At the GGA-PBEsol level, ordered Mg₀.₅Cd₀.₂₅Zn₀.₂₅S [Cm] shows a polycrystalline transverse sound velocity of 2.457 km/s and a Debye temperature from elastic constants of 292.8 K. According to SevenNet-l3i5 (machine-learned potential), the Ni-Pd-Ag compound Ni₃PdAg [C2/c] has a polycrystalline transverse sound velocity of 2.282 km/s and a Debye temperature from elastic constants of 322.5 K. According to Stillinger-Weber (force field), ordered Cd₀.₂₅Zn₀.₇₅Te₀.₂₅S₀.₇₅ [Amm2] has a polycrystalline transverse sound velocity of 2.654 km/s and a Debye temperature from elastic constants of 310.6 K. At the PBEsol+D3(BJ) level, MgGeAsP [I212121] shows a polycrystalline transverse sound velocity of 2.672 km/s and a Debye temperature from elastic constants of 315.0 K. At the r²SCAN level, Au₂HPS₄ [P1] shows a polycrystalline transverse sound velocity of 0.997 km/s and a Debye temperature from elastic constants of 113.6 K. At the MACE-MPA-0 (machine-learned potential) level, Ir5RhSi4 [C2/m] shows a polycrystalline transverse sound velocity of 2.675 km/s and a Debye temperature from elastic constants of 367.1 K. According to GGA-PBEsol, CeCuOSe [P4/nmm] has a polycrystalline transverse sound velocity of 2.297 km/s and a Debye temperature from elastic constants of 299.7 K. According to HSE06, the Mg-Ru-Sn compound MgRuSn [Pmmm] has a polycrystalline transverse sound velocity of 2.915 km/s and a Debye temperature from elastic constants of 354.7 K.